First-principles data

CoSi2 (cobalt disilicide) (Fm-3m), cleavage through a sheet of O on Si sites in the (111) plane, fluorite-type structure, 2.05 O per nm² (1 per 4 primitive surface cells), charge-neutral cell, cleaved between atomic planes 1.53 Å apart, Si-terminated on both sides by PBEsol on rescaled r2SCAN geometries (remark: not checked against measurements; may be of another magnetic state) -> change in work of separation per O solute atom vs. the undoped crystal, without surface relaxation -1.54 eV, rigid-block cohesive strength estimated at the separation of maximum traction in r2SCAN 25.2 GPa, relative change in peak traction compared with the pure crystal, estimated at the r2SCAN peak opening -13.7 %
TaN (tantalum mononitride) (P-6m2), cleavage through a sheet of interstitial O in the (10-10) plane, WC-type lattice, O density 2.95 nm⁻² or 1 in 4 primitive plane cells, charge-neutral cell, cut between atomic layers 1.70 Å apart, exposing N on one side and Ta on the other by r²SCAN (remark: not checked against measurements; r2SCAN probably overstates the clean faces' magnetism) -> change in work of separation per O solute atom vs. the undoped crystal, without surface relaxation -2.85 eV, peak tensile stress in unrelaxed cleavage 51.9 GPa, peak traction change Δσ_max/σ_max,0 relative to the pure crystal -17.4 %